Calculated properties

Cd2ZnTe3 (space group Cc)
functional: r2SCAN + spin-orbit coupling
intrinsic carrier conc. (T = 600 K): 2.2e+14 cm⁻³
intrinsic carrier conc. (T = 900 K): 1.6e+16 cm⁻³

Ba₂Ca₂P₂O (space group I4/mmm)
functional: r2SCAN + spin-orbit coupling
remark: The undoped crystal's own electrons and holes change the coefficient by 10 μV/K or more up to 10¹⁸ per cm³ at 900 K, and the second set's often at heavier doping and lower temperature too. Those values hang on the gap, and on giving electrons and holes the same relaxation time. r2SCAN usually makes a gap too narrow. HSE06 gives these bands a gap of 1.09 eV
intrinsic carrier conc. (T = 600 K): 1.7e+16 cm⁻³
intrinsic carrier conc. (T = 900 K): 4.6e+17 cm⁻³

PtGeSe₄ (space group C2/m)
functional: HSE06 + spin-orbit coupling
intrinsic carrier conc. (T = 600 K): 9.6e+15 cm⁻³
intrinsic carrier conc. (T = 900 K): 4.3e+17 cm⁻³

SrCaMgSbP (space group Cmc21)
functional: r2SCAN + spin-orbit coupling
remark: The undoped crystal's own electrons and holes change the coefficient by 10 μV/K or more up to 10¹⁸ per cm³ at 900 K, and the second set's often at heavier doping and lower temperature too. Those values hang on the gap, and on giving electrons and holes the same relaxation time. r2SCAN usually makes a gap too narrow. HSE06 gives these bands a gap of 1.39 eV
intrinsic carrier conc. (T = 600 K): 6.3e+14 cm⁻³
intrinsic carrier conc. (T = 900 K): 5.6e+16 cm⁻³

romarchite (SnO)
functional: HSE06 + spin-orbit coupling
intrinsic carrier conc. (T = 300 K): 1.4e+17 cm⁻³
intrinsic carrier conc. (T = 600 K): 4.3e+18 cm⁻³
intrinsic carrier conc. (T = 900 K): 1.7e+19 cm⁻³

Ba₂Ca₂P₂Se (space group I4/mmm)
functional: r2SCAN + spin-orbit coupling
remark: The undoped crystal's own electrons and holes change the coefficient by 10 μV/K or more up to 10¹⁸ per cm³ at 600 K and up to 10¹⁹ at 900 K, and the second set's often at heavier doping and lower temperature too. Those values, of which some even have their sign reversed, hang on the gap, and on giving electrons and holes the same relaxation time. r2SCAN usually makes a gap too narrow. HSE06 gives these bands a gap of 1.00 eV
intrinsic carrier conc. (T = 600 K): 1e+17 cm⁻³
intrinsic carrier conc. (T = 900 K): 1.8e+18 cm⁻³

InGa₂Sb₃ (space group Cc)
functional: HSE06 + spin-orbit coupling
intrinsic carrier conc. (T = 300 K): 3.5e+14 cm⁻³
intrinsic carrier conc. (T = 600 K): 6e+16 cm⁻³
intrinsic carrier conc. (T = 900 K): 5.8e+17 cm⁻³

BiInS₂ (space group C2/m)
functional: r2SCAN + spin-orbit coupling
remark: The undoped crystal's own electrons and holes change the coefficient by 10 μV/K or more up to 10²⁰ per cm³ at 300 K, up to 10²⁰ at 600 K and up to 10²⁰ at 900 K, and the second set's often at heavier doping and lower temperature too. Those values hang on the overlap, and on giving electrons and holes the same relaxation time. r2SCAN can close a real gap. HSE06 gives these bands no gap
intrinsic carrier conc. (T = 300 K): 1.2e+20 cm⁻³
intrinsic carrier conc. (T = 600 K): 1.5e+20 cm⁻³
intrinsic carrier conc. (T = 900 K): 2e+20 cm⁻³

Li₃Zn₂Sn₄ (space group P6₃/mmc)
functional: HSE06 + spin-orbit coupling
intrinsic carrier conc. (T = 300 K): 3.3e+21 cm⁻³
intrinsic carrier conc. (T = 600 K): 3.3e+21 cm⁻³
intrinsic carrier conc. (T = 900 K): 3.3e+21 cm⁻³

Ba₂PdTiO₆ (space group Fm3̄m)
functional: r2SCAN + spin-orbit coupling
remark: The undoped crystal's own electrons and holes change the coefficient by 10 μV/K or more up to 10¹⁹ per cm³ at 600 K and up to 10²⁰ at 900 K, and the second set's often at heavier doping and lower temperature too. Those values, of which some even have their sign reversed, hang on the gap, and on giving electrons and holes the same relaxation time. r2SCAN usually makes a gap too narrow. HSE06 gives these bands a gap of 2.05 eV
intrinsic carrier conc. (T = 600 K): 2.5e+17 cm⁻³
intrinsic carrier conc. (T = 900 K): 6.2e+18 cm⁻³

W₃MoS₈ (space group P6̄m2)
functional: HSE06 + spin-orbit coupling
intrinsic carrier conc. (T = 600 K): 2.1e+14 cm⁻³
intrinsic carrier conc. (T = 900 K): 2.6e+16 cm⁻³

BaAsS₂ (space group P2₁/c)
functional: r2SCAN + spin-orbit coupling
intrinsic carrier conc. (T = 900 K): 2.3e+16 cm⁻³